{"formula": "K2AgAlSb2", "sg": "No. 72", "xc": "DFT (r2SCAN)", "net magnetic moment μ [μ_B/atom]": 0.0}